Computed values

beta-As2Te3 (space group R-3m), sheet, 3 layers by HISS+SOC → average electron effective mass 0.10 mₑ
HfZr2TiS6O2 (space group No. 5) by r²SCAN (remark: doubtful) → average electron effective mass 4.17 mₑ
CdZn4Se3Te2 (space group Imm2) by PBEsol → average electron effective mass 0.07 mₑ
Rb3Na2AuSb2 (space group R-3m) by r²SCAN → average electron effective mass 0.20 mₑ
MgBeC (space group No. 216) by PBEsol → average electron effective mass 0.28 mₑ
Li3PTe4 (space group No. 31) by BLYP → average electron effective mass 0.68 mₑ
In2AlGaSSe3 (space group Pm) by PBEsol+D3(BJ) → average electron effective mass 0.17 mₑ
Ba2AuN (space group No. 166) by WC → average electron effective mass 0.21 mₑ
Sr2Sc4S5O3 (space group No. 38) by r²SCAN → average electron effective mass 0.66 mₑ
Cs2CaCl2I2 (space group No. 139) by PBEsol → average electron effective mass 0.46 mₑ
BaHfS3 (space group No. 167) by r²SCAN+SOC → average electron effective mass 0.34 mₑ
Sr3PSb (space group Pmmn) by PBEsol → average electron effective mass 0.43 mₑ